An ordered monolayer of the carboxylic acid C8H8O2 (R-COOH → RCOO* + H*, R = benzyl, H* on a surface anion) on bare monoclinic WO3(001) (3.69 molecules per nm², 2 per cell) was studied in rev-vdW-DF2 (remark: this kind of calculation missed its lab check; protons moved, so the layer isn't quite the equation's product), where its adlayer thickness from the outermost atom of the uncoated surface to that of the adsorbates, disregarding hydrogen equals 5.4 Å.
An ordered monolayer of the phosphonic acid C6H2F5O3P (R-PO(OH)2 → RPO3H* + H*, R = pentafluorophenyl, H* on a surface anion) on pristine (10-10) face of AlN (coverage 4.32 molecules nm⁻², 2 per surface cell) was studied in rev-vdW-DF2 (remark: this kind of calculation missed its lab check; protons moved, so the layer isn't quite the equation's product; the molecules pull a cation off the surface, and may etch it), where its adlayer thickness from the outermost atom of the uncoated surface to that of the adsorbates, disregarding hydrogen equals 8.3 Å.